Computed values

transition-state theory on HSE06-D3(BJ)//r2SCAN+rVV10 run on bare amorphous HfO2, bis(ethylcyclopentadienyl)ruthenium adsorbed, 1.19 nm² cell, gas at 10 Pa (remark: not checked against measurements; crowded by its periodic images; one patch of a glass that a learned potential made) finished: log10 of the equilibrium fractional coverage by the intact molecule at 250 °C, ignoring reactions = 0.0
rev-vdW-DF2//r2SCAN+rVV10 run on α-cristobalite SiO2(101) surface with 4.9 Cl atoms per nm², RuO4 adsorbed, lateral cell area: 1.63 nm² (remark: not checked against measurements) finished: ΔE_ads for the molecularly adsorbed state (negative = stable) = -0.28 eV